## Nb2Ti in C2/m, monoclinic, isolated Ni solute atom
DFT-r2SCAN results
Ni solution energy E_sol: -0.47 eV
solution energy of Ni at the solubility limit: 0.37 eV
ΔV per Ni atom: -8.7 Å³

## MoRu3 in P6_3/mmc, hexagonal, isolated Ni solute atom
DFT-r2SCAN results
Ni solution energy E_sol: -0.08 eV
solution energy of Ni at the solubility limit: -0.01 eV
ΔV per Ni atom: -2.7 Å³

## CHf3Si in Cmcm, orthorhombic, isolated Ni solute atom
DFT-r2SCAN results
Ni solution energy E_sol: 0.11 eV
solution energy of Ni at the solubility limit: 1.00 eV
ΔV per Ni atom: -0.7 Å³

## CuSi in Immm, orthorhombic, isolated Ni solute atom
DFT-r2SCAN results
Ni solution energy E_sol: -1.04 eV
solution energy of Ni at the solubility limit: 0.02 eV
ΔV per Ni atom: -3.1 Å³

## ScTi3N4 in Cmmm, dilute Ni solute
DFT-r2SCAN results
Ni solution energy E_sol: 1.32 eV
solution energy of Ni at the solubility limit: 1.32 eV
ΔV per Ni atom: -0.2 Å³

## C4NbZr3 in R-3m, rhombohedral, isolated Ni solute atom
DFT-r2SCAN results
Ni solution energy E_sol: 2.02 eV
solution energy of Ni at the solubility limit: 2.03 eV
ΔV per Ni atom: 8.4 Å³

## C2Hf4Si in Cmcm, orthorhombic, isolated Ni solute atom
DFT-r2SCAN results
Ni solution energy E_sol: -0.35 eV
solution energy of Ni at the solubility limit: 0.53 eV
ΔV per Ni atom: -1.7 Å³

## N3Ti4Zn in P6_3/mmc, hexagonal, isolated Ni solute atom
DFT-r2SCAN results
Ni solution energy E_sol: 0.52 eV
solution energy of Ni at the solubility limit: 1.46 eV
ΔV per Ni atom: -4.0 Å³

## CNTi2 in P4/mmm, tetragonal, isolated Ni solute atom
DFT-r2SCAN results
Ni solution energy E_sol: 2.47 eV
solution energy of Ni at the solubility limit: 2.52 eV
ΔV per Ni atom: 7.6 Å³

## N2ScZr in P4/mmm, tetragonal, isolated Ni solute atom
DFT-r2SCAN results
Ni solution energy E_sol: 1.40 eV
solution energy of Ni at the solubility limit: 1.40 eV
ΔV per Ni atom: -2.8 Å³

## B2FeV2 in P4/mbm, tetragonal, isolated Ni solute atom
DFT-r2SCAN results
Ni solution energy E_sol: 0.18 eV
solution energy of Ni at the solubility limit: 0.64 eV
ΔV per Ni atom: -0.6 Å³